First-principles data

| formula | space group | case | theory | remark | result | measured |
|---|---|---|---|---|---|---|
| ZrHf2C3 | P-3m1, #164 | substitutional Nb on the Zr site, 12.5% Nb | TM | - | density of states within about 0.4 eV of the Fermi level 0.161 states/eV per atom | - |
| ZnSrBa2 | P4/mmm, #123 | - | PBEsol | - | density of states within about 0.4 eV of the Fermi level 1.120 states/eV per atom | - |
| Sn3Bi2As6 | Cm, #8 | substitutional Al on the Sn site (site 1 of 3), 1 in 9 | r2SCAN | - | density of states within about 0.4 eV of the Fermi level 0.248 states/eV per atom | - |
| Ir2TaTi5 | P-4m2, #115 | neutral Ti-site vacancy (site 1 of 2), 32-atom cell | PBEsol | - | density of states within about 0.4 eV of the Fermi level 1.166 states/eV per atom | - |
| Ti2ZrHfAs2 | Cmcm, #63 | - | OFR2 | - | density of states within about 0.4 eV of the Fermi level 0.565 states/eV per atom | - |
| SnBaS3 | Pm-3m, #221 | - | PBEsol | - | density of states within about 0.4 eV of the Fermi level 0.428 states/eV per atom | - |
| NiZr4Si4 | C2/m, #12 | - | r2SCAN | doubtful: the average over energy may be far from the value at the Fermi level itself, and can even change the other way | density of states within about 0.4 eV of the Fermi level 0.446 states/eV per atom | - |
| Al2InNiIr2Ti3 | Amm2, #38 | neutral Al-site vacancy, 27-atom cell | HSE06 | - | density of states within about 0.4 eV of the Fermi level 0.318 states/eV per atom | - |
| L10 NiFe | P4/mmm, #123 | - | WC | - | density of states within about 0.4 eV of the Fermi level 0.847 states/eV per atom; spin polarisation near the Fermi level -17.78 %; largest spin moment on one atom 2.539 μB | Fe0.5Ni0.5 (alloy, Fm-3m): ordered moment 2.6 μB (for Fe, neutron diffraction and magnetometry) |
| orthorhombic CuSrO2 | - | substitutional Fe on the Cu site, 1 in 8 | r2SCAN | - | density of states within about 0.4 eV of the Fermi level 0.142 states/eV per atom; spin polarisation near the Fermi level 18.25 %; net spin moment of the cell 2.934 μB; largest spin moment on one atom 2.770 μB | - |
| NbIr | P4/mmm | W substituting for Ir, 1 in 16 | PBEsol | - | density of states within about 0.4 eV of the Fermi level 0.809 states/eV per atom | - |
| Sc3Se2 | Pnma, #62 | - | HSE06 | - | density of states within about 0.4 eV of the Fermi level 0.399 states/eV per atom | - |
| Y5Ge6 | Cmmm, #65 | substitutional Sb on the Ge site (9-fold site), 1 in 18 | TM | - | density of states within about 0.4 eV of the Fermi level 0.441 states/eV per atom | - |
| SnRh | P-3m1, #164 | substitutional Co on the Rh site, 1 in 18 | PBEsol | - | density of states within about 0.4 eV of the Fermi level 0.433 states/eV per atom | - |
| AlNi4PdP | P4/mmm, #123 | substitutional Co on the Pd site, 1 in 4 | r2SCAN | doubtful: the average over energy may be far from the value at the Fermi level itself, and can even change the other way | density of states within about 0.4 eV of the Fermi level 0.417 states/eV per atom | - |
| NbW3Se7Te | P3m1 | - | r2SCAN+D3(BJ) | - | density of states within about 0.4 eV of the Fermi level 0.261 states/eV per atom | - |
| Zn4Pt4La3 | C2/m, #12 | - | rev-vdW-DF2 | - | density of states within about 0.4 eV of the Fermi level 0.513 states/eV per atom | - |
| NbTi2ZrN4 | P4mm, #99 | - | r2SCAN-L | - | density of states within about 0.4 eV of the Fermi level 0.448 states/eV per atom | - |
| InIr2Zr | I4/mmm, #139 | - | mBEEF | - | density of states within about 0.4 eV of the Fermi level 0.245 states/eV per atom | - |
| Co21B6Sn2 | Fm-3m | Cu substituting for Co (12-fold site), 1 in 21 | BEEF-vdW | - | density of states within about 0.4 eV of the Fermi level 1.038 states/eV per atom; spin polarisation near the Fermi level -45.69 %; net spin moment of the cell 18.32 μB; largest spin moment on one atom 1.214 μB | - |
| BiAgF5 | C2/c, #15 | substitutional Cu on the Ag site, 1 in 4 | HSE06 | doubtful: the cells may be in different spin or electronic states, so their differences needn't come from the stated change | density of states within about 0.4 eV of the Fermi level 0.000 states/eV per atom | - |
| Ti3Sc | P6_3/mmc, #194 | - | HSE06 | - | density of states within about 0.4 eV of the Fermi level 0.703 states/eV per atom | - |
| Pd4MgBa2Sb3 | P-4m2, #115 | - | vdW-DF2 | - | density of states within about 0.4 eV of the Fermi level 0.479 states/eV per atom | - |
| Pd18W2Mg3Li | I4mm, #107 | - | HISS | - | density of states within about 0.4 eV of the Fermi level 0.351 states/eV per atom; energy of mixing from Mg2WPd9 and Li2WPd9 in the P4/mmm structure 2.016 meV/atom | - |
| Ir4La2AsP3 | P-4m2, #115 | substitutional Si on the As site, 1 in 4 | r2SCAN+SOC | - | density of states within about 0.4 eV of the Fermi level 0.436 states/eV per atom | - |
| HgPdLa | P31m, #157 | - | PBEsol | - | density of states within about 0.4 eV of the Fermi level 0.677 states/eV per atom | - |
| Pt3ZrMg2 | P4/mmm, #123 | neutral Pt-site vacancy (next to 8 Mg and 4 Pt), 24-atom cell | MS-B86bl | - | density of states within about 0.4 eV of the Fermi level 0.505 states/eV per atom | - |
| PtSbSe | P3m1, #156 | - | r2SCAN+D3(BJ)+SOC | - | density of states within about 0.4 eV of the Fermi level 0.414 states/eV per atom | - |
| Al2Ga6SrBa | P4mm, #99 | - | PBEsol | doubtful | density of states within about 0.4 eV of the Fermi level 0.290 states/eV per atom | - |
| Cu3Hf5 | P4/mmm, #123 | - | r2SCAN+SOC | - | density of states within about 0.4 eV of the Fermi level 0.745 states/eV per atom | - |
| Ba2GeTe5 | Cm | neutral Te interstitial, 32-atom cell | HSE12s | - | density of states within about 0.4 eV of the Fermi level 0.114 states/eV per atom | - |
| V3Ti5C2N2 | Cm, #8 | - | r2SCAN+rVV10 | - | density of states within about 0.4 eV of the Fermi level 0.540 states/eV per atom | - |